Simulation summary

ordered Nb2In0.5Ga0.5C in P-6m2, No. 187 by TM -> calculated band gap 0.00 eV
tialite (aluminium titanate), +1.2% (001) biaxial strain by GGA-PBEsol -> atomic volume 10.3 Å3/atom
LiGe2P3 in Imm2 by RS-DDH -> calculated band gap 0.75 eV
Zr6O3N in R-3 by r²SCAN -> formation energy per atom -2.16 eV per atom
Li2BaSiO4 (lithium barium orthosilicate) in I-42m, No. 121, -1% (100) biaxial strain by GW (G₀W₀@HSE06) -> calculated direct band gap 7.612 eV, median optical transition energy E_med 13.96 eV
ZnSiO3 (zinc metasilicate) in R32, No. 155, -1.5% (0001) biaxial strain by rigid-ion Morse (force field) -> total energy per atom referenced to zero strain 6.308 meV per atom, average of the two in-plane principal stresses (tension taken as positive) -7.729 GPa
Mn-Au compound MnAu in Pm-3m, No. 221 by GGA-PBEsol (remark: doubtful: the cell's symmetry or starting geometry may have kept it from a lower structure) -> atomic volume 15.4 Å3/atom
ZnZrO3 (zinc zirconate) in I4/mcm, No. 140 by MACE-MPA-0 (machine-learned potential) (remark: without LO-TO splitting) -> maximum zone-center phonon frequency (no LO-TO splitting) 887 cm^-1
Ca5In in C2/m by r²SCAN+SOC -> formation energy per atom -0.18 eV per atom
HI2Lu in P6_3/mmc, No. 194, ε_[11-20] = +1.6%, uniaxial by HSE06+D3 -> calculated direct band gap 4.052 eV, total energy per atom referenced to zero strain 1.475 meV per atom
KNp2Se6 in Immm by HISS -> highest spin magnetic moment among all atomic sites 2.962 μB
Bi2Te3 (bismuth(III) telluride) in Fdd2, No. 43, +2% (100) biaxial strain by DFT-LDA -> calculated band gap 0.36 eV [measured: unstrained Bi2Te3 (rhombohedral): band gap 0.15 eV (approximate)]
ordered Ba0.5Sr0.5Si2 in P2/m, No. 10 by r²SCAN -> density of states N(E) averaged over approximately EF ± 0.2 eV 0.192 states/eV per atom
ScPd5In2 in I4/mmm by TM (remark: doubtful: it includes the strain energy of another functional's geometry) -> formation energy per atom -0.67 eV per atom
Co-Pt compound CoPt3 in P4/mmm, No. 123 by GGA-PBEsol -> B0 270 GPa
Sr4CaSnS6 in C2/m by DFT-LDA (remark: doubtful) -> effective mass of electrons 0.43 m_0
Rb3SiTe3 in C2/m, No. 12 by GGA-PBEsol (remark: without LO-TO splitting) -> maximum zone-center phonon frequency (no LO-TO splitting) 426 cm^-1
Ta5VCr2 in I4/mmm, +3% biaxial strain in the (110) plane by HSEsol -> calculated band gap 0.00 eV
Mn2W5 in C2/m, on the lattice of V2W5 by r²SCAN -> total magnetic moment per atom 0.54 μB/atom
HfMn2Ga4 in Immm by GGA-PBEsol -> density of states N(E) averaged over approximately EF ± 0.2 eV 0.492 states/eV per atom, spin polarization ratio near the Fermi energy 2.39 %, highest spin magnetic moment among all atomic sites 2.821 μB
C8H20Cu2I2N4S4 in P-1, No. 2, +0.75% (010) biaxial strain by HSE06+D3 -> longest center-to-vertex distance in the N coordination polyhedron 1.017 Å
TiZnAl in P63/mmc, +1% uniaxial strain along [1-100] by r²SCAN -> lattice parameter a 4.281 Å, c 5.852 Å, density 5.045 g/cc, mean nearest-neighbour (NN) spacing 2.592 Å, minimum first-shell distance around Zn 2.460 Å, longest center-to-vertex distance in the Zn coordination polyhedron 2.472 Å
Sn3Si5C8 in P3m1, at 1 GPa by rev-vdW-DF2 -> atomic volume 13.1 Å3/atom
β-bismuth trioxide, -1% (001) biaxial strain by HSE -> calculated band gap 2.61 eV [measured: unstrained Bi2O3 (β, P-421c): band gap 2.58 eV (indirect)]
Co2CuFeGe8La4 in Cm, No. 8, -4.5% (001) biaxial strain, out-of-plane dimension fixed by PET-OMAD-S (machine-learned potential) -> total energy per atom referenced to zero strain 51.75 meV per atom, average of the two in-plane principal stresses (tension taken as positive) -10.83 GPa
FeCoSi in P3m1 by SOGGA11 -> total magnetic moment per atom 0.90 μB/atom
Mg-Pd compound Mg5Pd3 in Cmmm, No. 65 by r²SCAN -> atomic volume 16.8 Å3/atom
rhombohedral molybdenum(IV) sulfide by r²SCAN50 -> calculated band gap 3.65 eV
D019 Co3W in P6_3/mmc, No. 194, -1.2% (0001) biaxial strain by HSEsol (remark: doubtful) -> total energy per atom referenced to zero strain 7.297 meV per atom, average of the two in-plane principal stresses (tension taken as positive) -8.983 GPa
B6P (boron subphosphide) in R-3m, No. 166 by PET-OMAD-S (machine-learned potential) -> formation energy per atom -0.28 eV per atom [measured: formation enthalpy -129.7 kJ/mol, or -0.19204 eV/atom (298 K, from white phosphorus; uncertainty up to 25 kcal/mol; assumed Debye temperature used, vapour equilibrium)]
IrIn2BiO8 in Cmmm, +1.6% biaxial strain in the (001) plane, other dimensions held by HSE -> highest spin magnetic moment among all atomic sites 1.215 μB
Al3Ga4P3Sb4 in R3m, No. 160, -0.8% (0001) biaxial strain by GGA-PBEsol -> total energy per atom referenced to zero strain 1.452 meV per atom, average of the two in-plane principal stresses (tension taken as positive) -1.110 GPa